First-principles data

With r2SCAN meta-GGA, we obtain for a Ga atom (neighbours O at 1.85, 1.85, 1.85 and 1.87 Å; nearest metal Ga at 2.73 Å; 4.3 Å from the defect) at an O vacancy (charge +1; the missing O was bonded to 1 Ga and 3 Zn; nearest metals Ga at 2.0 Å, Zn at 2.2 Å, Zn at 2.3 Å, Zn at 2.7 Å and Zn at 3.3 Å) in amorphous oxide of Ga and Zn in the atomic ratio 1:2 (remark: not checked against measurements; a learned potential made the glass; this method's Ga and In couplings were 30 to 70% too small in two measured radicals; the isotropic part lacks core polarization; this form is never the stable one in HSE06) an isotropic ⁶⁹Ga hyperfine interaction A_iso of 53.7 MHz, a principal value of A(⁶⁹Ga) with the smallest magnitude of 52.5 MHz, an intermediate-magnitude principal component of the gallium-69 hyperfine interaction of 54.0 MHz and a ⁶⁹Ga HFC tensor principal value of greatest magnitude of 54.7 MHz.

Calculations on the gas-phase reaction NbO(OtBu)3 → NbO(OtBu)2 + OtBu with r2SCAN-D4//PBE0-D3(BJ) (remark: not checked against measurements) yield a bond strength as the dissociation enthalpy at T = 298 K of 451.6 kJ/mol.

With scalar-relativistic r2SCAN, we obtain for a free pair of neutral silicon and osmium atoms (zero of energy at infinitely separated atoms, lowest electronic state obtained) (remark: not checked against measurements; lacks spin-orbit coupling, which matters here) an interaction energy ΔE_int at 0.9 Å of 186.1 eV, an interaction energy ΔE_int at 1 Å of 115.1 eV, an interaction energy ΔE_int at 1.1 Å of 71.31 eV, an interaction energy ΔE_int at 1.2 Å of 44.17 eV, an interaction energy ΔE_int at 1.3 Å of 27.16 eV and an interaction energy ΔE_int at 1.4 Å of 15.49 eV.

Calculations on thermal ALD of RhAl on Al/Rh-terminated RhAl(110) using Rh(CH2CHCH2)3, AlCl3 and H2 in sequence (doses: 10 Pa for 2 s then 100 Pa for 10 s then 100 Pa for 10 s, with 5 s purges) with a mean-field microkinetic model on rev-vdW-DF2 (worse than guessing on published processes) (remark: this model missed its lab check; the model has no sink for the precursor's carbon, so any that stays limits growth; self-limited growth) yield a net areal density of Al atoms added per cycle at 300 °C of 1.2 atoms/nm², a net areal density of Rh atoms added per cycle at 300 °C of 1.2 atoms/nm², a net areal density of Al atoms added per cycle at 400 °C of 0.98 atoms/nm² and a net areal density of Rh atoms added per cycle at 400 °C of 0.98 atoms/nm².

With a collision-limit estimate on CCSD(T)//PBE0-D3(BJ), we obtain for the gas-phase reaction Zn(SiH3)2 → Zn(SiH3) + SiH3 (remark: not checked against measurements) an upper-limit estimate of log10(k∞ / s⁻¹) at T = 200 °C of -12.8, an upper-limit estimate of log10(k∞ / s⁻¹) at T = 300 °C of -7.4 and an upper-limit estimate of log10(k∞ / s⁻¹) at T = 400 °C of -3.5.

With B2GP-PLYP-D3(BJ)//ωB97X-D3(BJ), we obtain for dissociative electron capture by gaseous BiOCl to give BiO⁻ and atomic chlorine (remark: not checked against measurements) a thermodynamic energy threshold E_thr at 0 K of 1.68 eV.

Calculations on a recoiling Al atom in Al2O3 (corundum structure, bonded to 6 O, 190-atom cell at 0 K, kicked about 3° off [10-10], 37° from pointing at a bonded neighbour, on a line that passes 0.6 Å from the Al atom 2.7 Å ahead, one trajectory after a recoil of 88.7 eV) with RPBE on r2SCAN geometries (remark: not checked against measurements) yield a highest potential energy of any trajectory frame, referenced to the ideal crystal of 57.28 eV.

With LAK + Boltzmann transport with a constant mean free path, we obtain for NiAs-type NiBi [P63/mmc] (r2SCAN structure) (remark: the same calculation in r2SCAN missed its lab check) a nH(295 K) from the magnitude of the mean Hall coefficient of 7.57 ×10²² cm⁻³ and a μH/λ at 295 K (mean free path λ in nm) of 0.893 cm²/Vs.

Calculations on gaseous B(OEt)3 (name: triethoxyborane (TEB)) with binary-encounter-Bethe (BEB) theory on Hartree-Fock orbitals with an ωB97M-V threshold (remark: not checked against measurements) yield a k_ion (Maxwellian electrons, kBT = 2 eV) of 2.6e-16 m³/s, a k_ion (Maxwellian electrons, kBT = 3 eV) of 2.6e-15 m³/s, a k_ion (Maxwellian electrons, kBT = 5 eV) of 2e-14 m³/s and a k_ion (Maxwellian electrons, kBT = 10 eV) of 1.3e-13 m³/s.

Calculations on a Si dangling bond (backed by two Si and one Ge) (charge 0; spin moment 1 μB; 0.5 Å into the Si0.75Ge0.25 from the Si0.75Ge0.25/SiO2 interface at the channel's upper face; nearest its centre are Si at 0.0 Å, Si at 2.3 Å and Ge at 2.4 Å) in a stack of HfO2/SiO2 dielectric stack on the (001) surface of Si0.75Ge0.25 constrained in plane to the Si lattice constant with PBEsol on HSE06 geometries (remark: atoms' shifts narrowly missed their lab check; one small model of the interface; the alloy is an ordered stand-in) yield an initial-state shift in the 2p binding energy of one silicon atom caused by the defect centered 0.0 Å away of 0.13 eV, an initial-state shift in the 2p binding energy of one silicon atom caused by the defect centered 2.3 Å away of 0.02 eV, an initial-state shift in the 2p binding energy of one germanium atom caused by the defect centered 2.4 Å away of 0.04 eV, an initial-state shift in the 2p binding energy of one silicon atom caused by the defect centered 2.4 Å away of 0.00 eV, an initial-state shift in the 1s binding energy of one oxygen atom caused by the defect centered 3.4 Å away of -0.02 eV and an initial-state shift in the 2p binding energy of one germanium atom caused by the defect centered 3.4 Å away of 0.03 eV.

Calculations on a surface Hf atom (bonded to 4 F and 4 O; 2.3 Å below the adsorbate-free surface's top heavy atom) beside intact adsorbed MeOH on fluorinated monoclinic HfO2(-111), with 18.3 F per nm² (coverage 0.76 per nm²) with HSE06 ΔSCF on r2SCAN+rVV10 geometries (remark: its lab check passed, but had no case like this; the surface is metastable, as it has a lower form; a bond of the surface opens; less sure for a transition metal in a compound) yield a Hf 4f7/2 CLS relative to the substrate component of 1.10 eV.

Calculations on the reaction NH3* + Cl* → NH2* + HCl* on Si-terminated ZrSi2(021) (axes c < a < b) with r2SCAN+rVV10//rev-vdW-DF2 (remark: the same calculation in rev-vdW-DF2 missed its lab check) yield a reaction barrier referenced to the separately adsorbed reactants of 1.30 eV.

With RPBE//rev-vdW-DF2, we obtain for Al(CH3)-covered Al-terminated RuAl(100) (in-plane cell area 1.07 nm²) (remark: not checked against measurements; lies above a mixture of thinner and denser layers in rev-vdW-DF2) an E_form per adsorbate (mean, 1.9 nm⁻², reference states Al(s), CH4(g), H2(g)) of 0.64 eV, an E_form per adsorbate (mean, 2.8 nm⁻², reference states Al(s), CH4(g), H2(g)) of 0.63 eV, an E_form per adsorbate (mean, 3.7 nm⁻², reference states Al(s), CH4(g), H2(g)) of 0.65 eV and an E_form per adsorbate (mean, 5.6 nm⁻², reference states Al(s), CH4(g), H2(g)) of 0.61 eV.

With DFT-LDA, we obtain for perovskite-structured BaTiO3 (monodomain P4mm phase under -2% (001) epitaxial strain, pseudocubic axes chosen so that a ≤ b, 0 K, lattice vectors fixed) (remark: the same calculation in r2SCAN+rVV10 missed its lab check; the cell is polar, so this may be a frozen ferroelectric's response) an average total (electronic + ionic) dielectric constant of 88.7, an out-of-plane static dielectric constant of 26.9, a static k-value in the a direction of 120, a static relative permittivity along the b axis of 120 and a c-axis static dielectric constant of 26.9.

Calculations on 1,2-ethanedithiol adsorbed on clean (111) surface of copper (A = 0.88 nm² per cell) with r2SCAN+rVV10 yield a closest approach of the molecule's S to any surface Cu atom of 2.34 Å and a Bader net charge of the adsorbate of 0.10 e.

With rev-vdW-DF2, we obtain for a rhombohedral-stacked MoS2 bilayer in the AbA BcB configuration (biaxial strain of -4%, stacking sequence read from the bottom up, capital letters denote anions) (remark: not checked against measurements) a VB edge position relative to E_vac on the upper side of -5.990 eV and a conduction band edge with respect to the vacuum level above the slab of -4.551 eV.

With HSE06 hybrid DFT, we obtain for a W dopant on a Ga site in monoclinic gallium oxide (Ga site, CN = 6 (O), d_avg = 2.00 Å, M = 2 μB (q = +1), 3 μB (q = 0)) (remark: the host also self-traps holes; such energies were too low in their lab check) a vertical PL energy, valence band hole captured by the defect at q = 0 of 3.04 eV.

With DFT-LDA, we obtain for (Zn, Hf)-codoped w-AlN with Zn on 16.7% and Hf on 16.7% of cation sites ((0001) film, biaxial strain ε = +3%, one quasi-random cation arrangement in an Al32Zn8Hf8N48 cell) (remark: the same calculation in r2SCAN+rVV10 missed its lab check) a high-frequency relative permittivity ε∞ perpendicular to c of 5.52 and an optical dielectric constant along the c-axis of 5.82.

Calculations on the reaction [MoO2(C6H6O7)(OH)]⁻(aq) ⇌ [MoO2(C6H5O7)(OH)]²⁻(aq) + H⁺(aq) (ligand, in any protonation state: citrate) with PBE0-D3(BJ)/SMD//B3LYP-D4 with no outer waters and a literature proton hydration energy (remark: the same calculation in ωB97M-V/SMD missed its lab check; the method's mean absolute error on like measurements is 4.1 log units) yield a pK_a at 25 °C of 3.7.

Calculations on wurtzite AlN alloyed with Zn at 8.33% of the metal sites and O at 8.33% of the non-metal sites (zero stress, one Al44Zn4N44O4 special quasirandom structure (SQS), single-domain) with GGA-PBEsol (remark: the same calculation in r2SCAN+rVV10 missed its lab check) yield a d33 of 6.0 pm/V, a d31 of -2.5 pm/V, a d15 of -3.3 pm/V and an effective thin-film piezoelectric constant d33,f, clamped in plane, along c of 4.43 pm/V.

Calculations on the aqueous conversion of [BiF(H2O)7]²⁺ (dodecahedral, singlet) to [BiF(H2O)6]²⁺ (pentagonal bipyramidal, singlet) (balanced by liquid water) with PBE0-D3(BJ)/SMD//B3LYP-D4 with no outer waters (remark: not checked against measurements) yield a standard Gibbs free energy change at 25 °C of 6.8 kJ/mol.

Calculations on the aqueous-phase complex formation equilibrium [Au(H2O)4]³⁺ + C2H4NO2⁻ ⇄ [Au(C2H5NO2)(OH)(H2O)2]²⁺ + H2O (ligand, in any protonation state: glycinate) with r2SCAN-D4/SMD//B3LYP-D4 with no outer waters (remark: the same calculation in ωB97M-V/SMD missed its lab check; the method's mean absolute error on like measurements is 8.8 log units) yield a log₁₀ K_bind (25 °C) of 44.4.

Calculations on an O interstitial defect in beta-silicon nitride (charge -1, spin 1/2, about Cs symmetry, nucleus: Si with 4 N at 1.72 to 1.74 Å, 2.82 Å from the atom with the most spin, mean of 2 alike) with PBEsol on HSE06 geometries (remark: this charge is never the stable one) yield a local spin population from Voronoi analysis of 0.001 electrons.

With LC-ωPBE-D3(BJ)/SMD//B3LYP-D4, we obtain for the aqueous cleavage of the Si-O bond of Si(OSiH3)(OH)2-OH (a cluster model of SiO2) by HF (3 further explicit waters, etchant at 1 mol/L, associative path) (remark: this method missed its lab check) a free energy at 25 °C of the third activated complex (cleavage of the Si-O bond) with the separated reactants taken as zero of 34.2 kJ/mol and a ΔG of the product complex vs. separated reactants (25 °C) of -0.6 kJ/mol.

With r2SCAN with HSE06 band edges, we obtain for interstitial P in GeSi3 [P-4m2] (an ordered alloy) (remark: a lower state may be missing; a charge may not be stable; such peaks were too low in GaN; this method missed its lab check on levels) a photoluminescence peak energy for radiative recombination of a conduction-band electron with the defect in charge state +1 of 0.35 eV.

With rev-vdW-DF2//r2SCAN+rVV10, we obtain for the reaction [C4H3N]H* + MoCl5 → [C4H3N]MoCl4* + HCl at a full inhibitor layer of pyrrole (bound by pyrrole → C4H4N* + ½ H2; 4.7 per nm²) on clean (110) surface of tungsten (A = 1.48 nm² per cell) (remark: not checked against measurements) an energy of the adsorbed products relative to the separated reactants of -0.98 eV.

With r2SCAN with semicore states, we obtain for an O atom (bonded to 1 In, 1 Ga and 2 Zn at 1.93 to 2.11 Å) in amorphous InGaZnO_x (In/Ga/Zn molar ratio 2/1/2) (pristine, quenched model 3) (remark: such values missed their lab check; a learned potential made the glass) a NQCC C_Q for ¹⁷O of 2.17 MHz.

With rev-vdW-DF2//r2SCAN+rVV10, we obtain for PH3 on freestanding 1L-WSe2 (coverage 0.66 × 10¹⁴ cm⁻², molecular state) (remark: not checked against measurements) an electronic adsorption energy ΔE_ads, exothermic negative of -0.18 eV.

Calculations on the reaction O-H* + HfCl4 → O-HfCl3* + HCl at a full inhibitor layer of (dimethylamino)trimethylsilane (bound by SiMe3(NMe2) + H* → SiC3H9* + C2H7N; 2.5 per nm²) on a-Si2N2O (NH2: 1.7 nm⁻², OH: 3.4 nm⁻², NH: 3.4 nm⁻²) (A = 1.18 nm² per cell) with optB88-vdW//r2SCAN+rVV10 (remark: not checked against measurements; its edge-sharing tetrahedra may be unusually reactive; one patch of a glass that a learned potential made; the slab has a lower form) yield a reaction energy between isolated reactants and isolated products of 1.06 eV.

With rev-vdW-DF2, we obtain for atomic H adsorbed on Rh(111) precovered with 1.3 (Cp) per nm² (1.57 nm² cell) a smallest bond length between H of the adsorbate and Rh of the surface of 1.85 Å.

With PBE0-D3(BJ)//ωB97X-D3(BJ), we obtain for the gas-phase electron–WCl5(OH2) collision process yielding the WCl4(OH2)⁺ fragment ion, a neutral Cl atom and 2 free electrons (remark: not checked against measurements) a thermodynamic energy threshold E_thr at 0 K of 10.36 eV.

With r2SCAN+rVV10, we obtain for the band of the Si-Cl stretch of Cl bonded to Si (mixed with the motion of the slab's own bonds; 4 modes per cell) on Si0.5Ge0.5(100)-(2×1), with one Cl on each dimer atom (1.2 nm² cell) (remark: one random arrangement of the alloy) an intensity-weighted mean harmonic frequency of 567 cm⁻¹.